DFT results

Calculations on CoBO3 (P21/c) with r2SCAN yield a computed band gap of 1.42 eV.